Simulation summary

Sc2InN3 in P2/m, No. 10 by PET-OMAD-S (machine-learned potential) => bulk modulus 193 GPa
InAl3NSb3 in R3m, No. 160 by MS0 => energy of formation -0.1 eV/atom
Li2Ga2S2TeSe in C2, No. 5 by DD-RSH-CAM+SOC => calculated band gap 3.7 eV
PtAl3 in Cmcm by DFT (LDA) => density of states within about 0.2 eV of the Fermi level 0.275 states/eV per atom